{"formula": "Cs2TiTeS2", "sg": "Cmcm, no. 63", "xc": "HSE06", "computed direct gap Eg^dir [eV]": 1.84, "computed SOC-corrected band gap [eV]": 1.80}
{"formula": "Ta3W2AuSb", "sg": "I4/mmm, no. 139", "xc": "r2SCAN", "net spin moment [μB/atom]": 0.00}